At the DFT (r2SCAN) level, an H atom (neighbours Ga at 1.59 Å (which has 4 O); nearest O at 2.53 and 2.57 Å) at an O vacancy with one H 2.3 Å away (charge 0; as H on metal; the missing O was bonded to 3 Ga; the metals nearest to the vacant site are Ga at 1.6 Å, Ga at 1.7 Å, Ga at 1.9 Å, Zn at 3.2 Å and Ga at 3.3 Å) in amorphous GaZnO_x (Ga/Zn = 5/1) (remark: a learned potential made the glass; this form is never the stable one in HSE06) shows a spin-up minus spin-down s-electron count in the atomic PAW sphere of 0.004 electrons.

According to HSE06 on r²SCAN geometries, an In atom (neighbours O at 2.08, 2.10, 2.12 and 2.38 Å; nearest metal Ga at 3.13 Å; 1.92 Å from the defect) with the most spin in its sphere at an O vacancy with one H 2.3 Å away (charge 0; as H on metal; the missing O was bonded to 4 In; the metals nearest to the vacant site are In at 1.9 Å, In at 2.3 Å, In at 2.6 Å, In at 2.8 Å and In at 3.5 Å) in a-In–Ga–Zn–O with cation ratio In:Ga:Zn = 2:1:1 (remark: a learned potential made the glass; this form is never the stable one in HSE06) has a spin-up minus spin-down s-electron count in the atomic PAW sphere of 0.122 electrons, a p-orbital spin population in the atom's PAW sphere of 0.084 electrons and a n_d↑ − n_d↓ in the atom's PAW sphere of 0.006 electrons.

According to HSE06 on r²SCAN geometries, a Ga atom (neighbours O at 1.83, 1.85, 1.86 and 1.88 Å; nearest metal Ga at 3.02 Å; 4.72 Å from the defect) at an O vacancy holding one H (charge 0; as H on metal; the missing O was bonded to 2 Ga and 2 Zn; nearest metals Zn at 1.8 Å, Ga at 2.1 Å, Zn at 2.6 Å, Ga at 2.8 Å and Zn at 3.1 Å) in amorphous GaZnO_x (Ga/Zn = 1/1) (remark: a learned potential made the glass; it may ionize in a larger cell; this form is never the stable one in HSE06) has a spin-up minus spin-down s-electron count in the atomic PAW sphere of 0.005 electrons, a p-orbital spin population in the atom's PAW sphere of 0.001 electrons and a n_d↑ − n_d↓ in the atom's PAW sphere of 0.001 electrons.

According to HSE06 on r²SCAN geometries, a Ga atom (neighbours O at 1.80, 1.82, 1.85 and 1.90 Å; nearest metal Zn at 3.13 Å; 6.89 Å from the defect) at an O vacancy holding one H (charge 0; as H on metal; the missing O was bonded to 4 Zn; nearest metals Zn at 1.8 Å, Zn at 2.2 Å, Zn at 2.8 Å, Zn at 2.9 Å and In at 3.4 Å) in amorphous In-Ga-Zn oxide (In:Ga:Zn = 1:3:6) (remark: a learned potential made the glass; it may ionize in a larger cell; this form is never the stable one in HSE06) has a spin-up minus spin-down s-electron count in the atomic PAW sphere of 0.007 electrons, a p-orbital spin population in the atom's PAW sphere of 0.007 electrons and a n_d↑ − n_d↓ in the atom's PAW sphere of 0.001 electrons.

At the DFT (r2SCAN) level, an O atom (neighbours Ga at 1.90 Å (which has 4 O), Zn at 1.94 Å (4 O), Ga at 2.13 Å (5 O), Ga at 2.30 Å (4 O); 2.84 Å from the defect) at an O vacancy with one H 2.7 Å away (charge 0; as H on metal; the missing O was bonded to 1 In, 1 Ga and 2 Zn; the metals nearest to the vacant site are Ga at 1.7 Å, In at 2.0 Å, Zn at 2.8 Å, Zn at 3.0 Å and Zn at 3.0 Å) in a-In–Ga–Zn–O with cation ratio In:Ga:Zn = 3:1:2 (remark: a learned potential made the glass; it may ionize in a larger cell; this form is never the stable one in HSE06) shows a spin-up minus spin-down s-electron count in the atomic PAW sphere of 0.004 electrons and a p-orbital spin population in the atom's PAW sphere of 0.056 electrons.

According to DFT (r2SCAN), a Zn atom (neighbours O at 1.97 and 1.97 Å; H at 1.62 Å; nearest metal Ga at 2.74 Å; 1.22 Å from the defect) at an O vacancy holding one H (charge 0; as H on metal; the missing O was bonded to 1 Ga and 2 Zn; nearest metals Zn at 1.2 Å, Ga at 1.7 Å, Zn at 2.5 Å, Zn at 3.3 Å and Ga at 3.4 Å) in amorphous Ga-Zn oxide (Ga:Zn = 1:2) (remark: a learned potential made the glass; it may ionize in a larger cell; this form is never the stable one in HSE06) has a spin-up minus spin-down s-electron count in the atomic PAW sphere of 0.011 electrons, a p-orbital spin population in the atom's PAW sphere of 0.049 electrons and a n_d↑ − n_d↓ in the atom's PAW sphere of 0.018 electrons.

At the DFT (r2SCAN) level, a Zn atom (neighbours O at 1.87, 1.94, 2.05 and 2.14 Å; nearest metal Ga at 2.91 Å; 2.15 Å from the defect) at an O vacancy with one H 3.1 Å away (charge 0; as H on metal; the missing O was bonded to 2 In and 2 Ga; the metals nearest to the vacant site are Zn at 2.2 Å, In at 2.2 Å, In at 2.3 Å, In at 2.5 Å and Ga at 3.6 Å) in a-In–Ga–Zn–O with cation ratio In:Ga:Zn = 3:2:1 (remark: a learned potential made the glass; it may ionize in a larger cell; this form is never the stable one in HSE06) shows a spin-up minus spin-down s-electron count in the atomic PAW sphere of 0.004 electrons, a p-orbital spin population in the atom's PAW sphere of 0.006 electrons and a n_d↑ − n_d↓ in the atom's PAW sphere of 0.011 electrons.

According to LAK on r²SCAN geometries, an O atom (neighbours Ga at 1.96 Å (which has 3 O), Ga at 2.06 Å (5 O), In at 2.16 Å (5 O), Zn at 2.16 Å (5 O); 4.1 Å from the defect) at an O vacancy holding one H (charge 0; as H on metal; the missing O was bonded to 2 Ga and 1 Zn; nearest metals Ga at 1.7 Å, Zn at 1.9 Å, Ga at 2.3 Å, Zn at 3.0 Å and In at 3.4 Å) in a-In–Ga–Zn–O with cation ratio In:Ga:Zn = 2:1:2 (remark: a learned potential made the glass; it may ionize in a larger cell; this form is never the stable one in HSE06) has a spin-up minus spin-down s-electron count in the atomic PAW sphere of 0.008 electrons and a p-orbital spin population in the atom's PAW sphere of 0.050 electrons.